Calculations on CoAl(110) on B-ended Ta2B(001) (CuAl2 structure) with r²SCAN+rVV10 yield a work of separation of 4.25 J/m^2, a W_adh (upper limit 2 × metal surface energy) of 4.25 J/m^2, a θ_c of 54 degrees and an interfacial distance of 1.52 Å.

Calculations on the diamond(001)–Hf2Ga interface with r2SCAN yield an interface energy per unit area of 2.09 J/m^2.

With HSE06+SOC, we obtain for MgSe/InAs0.4375P0.5625 on InP(110) (remark: this method failed a lab check: barrier for electrons) a conduction band lineup (second layer measured from the first layer) of -0.919 eV.

With r²SCAN+rVV10, we obtain for triclinic Fe3Al2Si3(001)/rhombohedral InSe(0001) a work of separation of 0.71 J/m^2, a minimum atom–atom distance between film and substrate of 2.37 Å and an interface dipole Δ of -0.09 eV.

Calculations on cubic MgSe2(100)/trigonal Er2O2Se(0001) with r²SCAN+rVV10 yield a work of separation of 0.42 J/m^2, a minimum atom–atom distance between film and substrate of 2.53 Å and an interface dipole Δ of 0.14 eV.

With r2SCAN, we obtain for Ca dissolved in W at 700 K a Gibbs energy of GB segregation of -1.748 eV, an E_seg,min of -2.001 eV and a solute misfit volume of 5.080 Å3.

Calculations on a tetragonal AlGaAs2(100) [zincblende (110)]/tetragonal Ga2AsP(112) [zincblende (110)] junction, coincidence cell 4 with r²SCAN+rVV10 with HSE06 band edges (remark: not checked against measurements) yield a valence band lineup (film measured from the substrate) of -0.06 eV and a conduction band lineup (film measured from the substrate) of -0.07 eV.

Calculations on amorphous B2Ti2O7 on 4H-SiC with dielectric-dependent PBE0 (remark: a learned potential made the glass) yield a theoretical dielectric film band gap (E_g) of 6.172 eV.